Crystal, Symmetry, System, Method, Remark, Result
amorphous gallium zinc oxide with an atomic Ga:Zn ratio of 5:1, -, "Zn atom (neighbours O at 1.90, 1.93, 2.00 and 2.09 Å; nearest metal Ga at 2.85 Å; 5.06 Å from the defect) at an O vacancy (charge +1; the missing O was bonded to 2 Ga and 1 Zn; nearest metals Ga at 1.7 Å, Ga at 2.5 Å, Zn at 2.8 Å, Ga at 3.4 Å and Ga at 3.6 Å)", r2SCAN, a learned potential made the glass; it may ionize in a larger cell; this form is never the stable one in HSE06, s-like net spin within the atom's PAW radius 0.005 electrons; p-projected spin density integrated over the atomic PAW sphere 0.002 electrons; d component of the site-projected spin magnetisation (PAW sphere) 0.000 electrons
Li2CuSn2, I41/amd, r2SCAN structure, HSE06 + Boltzmann transport with a constant mean free path, the same calculation in r2SCAN missed its lab check, "ordinary RH at 295 K (H ∥ a, low-field limit, negative if electron-like) 6.84 ×10⁻¹⁰ m³/C; normal Hall coefficient at 295 K in a weak magnetic field parallel to c (negative for n-type conduction) 2.71 ×10⁻¹⁰ m³/C; ordinary RH at 295 K (low-field limit, directional average, negative if electron-like) 5.47 ×10⁻¹⁰ m³/C"
CHC(O)CF2O on Cu(111), -, -, rev-vdW-DF2, -, net QTAIM charge on the adsorbate -1.48 e; ΔΦ_ads at an area of 0.9 nm² per adsorbate 0.70 eV; wavenumber of the stiffest harmonic adsorbate mode 2918 cm-1
a-InGaZnO (In:Ga:Zn = 2:3:1), -, "O atom (bonded to 1 In and 2 Ga; to 1 In, 2 Ga and 1 Zn without the defect; 3.82 Å from the defect) at an O vacancy (charge +2; the missing O was bonded to 1 In and 2 Ga; nearest metals In at 2.2 Å, Ga at 2.2 Å, Ga at 2.3 Å, In at 3.4 Å and Zn at 3.4 Å)", r2SCAN, "not checked against measurements; a learned potential made the glass; without the cell's charged background, about 0.2 eV higher per unit of positive charge; with the core hole its sign may differ", "O 1s binding energy shift in the initial-state approximation, relative to the O mean in the pristine film 0.38 eV; initial-state O 1s core-level shift (CLS) from the same atom's binding energy in the pristine structure 0.19 eV"
the aqueous cleavage of the Si-O bond of Si(OSiH3)2(OH)-OSiH3 (a cluster model of SiO2) by HO2⁻ (keeping its O-O bond), -, "3 further explicit waters, etchant at 1 mol/L, associative path", r2SCAN-D4/SMD//B3LYP-D4, this method missed its lab check, "Gibbs free energy of the reactant complex relative to the separated reactants at 25 °C -21.4 kJ mol⁻¹; free energy of the Si–O bond-forming transition state TS1 relative to the isolated reactants at 25 °C 32.0 kJ mol⁻¹; ΔG(separated reactants → intermediate adduct) at 25 °C -0.1 kJ mol⁻¹; Gibbs energy at 25 °C of the second transition state, where the silicon–oxygen bond breaks, referenced to infinitely separated reactants 41.6 kJ mol⁻¹; free energy of the product complex with respect to the isolated reactants at 25 °C 0.0 kJ mol⁻¹"
reaction H2* + Br* → HBr* + H* on Si-terminated C54-TiSi2(111), -, -, harmonic transition-state theory on rev-vdW-DF2, this method missed its lab check on barriers; DFT didn't follow the whole path, "200 °C forward rate constant per site at unit coverages, log10(k/s⁻¹) 0.4; 300 °C forward rate constant per site at unit coverages, log10(k/s⁻¹) 2.0; 400 °C forward rate constant per site at unit coverages, log10(k/s⁻¹) 3.0; log10 of the reverse reaction rate per site in s⁻¹ at unit coverages and 300 °C 10.9"
gas-phase dipolar dissociation InCl2(OCH2CF3) + e⁻ → InCl2⁻ + OCH2CF3⁺ (rearranged) + e⁻, -, -, r2SCAN-D4//ωB97X-D3(BJ), not checked against measurements, thermodynamic energy threshold E_thr at 0 K 7.67 eV
monoclinic O2Zr, -, "vacancy-chlorine pair (v_Zr–Cl_O), in its lowest form at each charge", HSE06, not checked against measurements, "ΔEf (q = -1, EF = E_VBM) at a hydrostatic volume change ΔV/V0 = -1.5% 25 meV; ΔEf (q = -1, EF = E_VBM) at a hydrostatic volume change ΔV/V0 = +1.5% -45 meV; strain-induced shift in formation energy under -2% in-plane biaxial strain on (001), q = -1, EF = E_VBM 264 meV; strain-induced shift in formation energy under +2% in-plane biaxial strain on (001), q = -1, EF = E_VBM -261 meV; change in defect formation energy at -1% strain under uniaxial stress along [100], charge state -1, Fermi level at the VBM 7 meV; change in defect formation energy at +1% strain under uniaxial stress along [100], charge state -1, Fermi level at the VBM -22 meV"
H⁻ + SnI2⁺ (rearranged) ion-pair channel of gas-phase SnHI2 under electron impact, -, -, r2SCAN-D4//ωB97X-D3(BJ), not checked against measurements, thermodynamic energy threshold E_thr at 0 K 9.26 eV
"Ga–Ta pair (neutral atoms, isolated)", -, "lowest electronic state found, classical scattering by the repulsive part of the potential, by centre-of-mass energy", scalar-relativistic r2SCAN, not checked against measurements, transport cross-section σtr at E = 100 eV 4.46 Å²; transport cross-section σtr at E = 300 eV 2.85 Å²; transport cross-section σtr at E = 1000 eV 1.63 Å²; transport cross-section σtr at E = 3000 eV 0.918 Å²
one F atom replacing one O atom in a-InGaZnO4 at a reduced density of 4.75 g/cm³, -, "at an O site originally bonded to Ga at 1.84 Å, Ga at 2.02 Å, In at 2.25 Å, Zn at 2.35 Å, Fermi level at the conduction band minimum, against ½F2 and ½O2", HSE06 (relaxed in HSE06), a learned potential made the glass; not checked against measurements; one site in one model, E_f (q = +1) -0.57 eV
zinc blende Ga0.75Sc0.25N with Al on 25% of the cation sites, -, "stress-free, one quasi-random Ga24Sc12Al12N48 cell", LDA, -, a 4.514 Å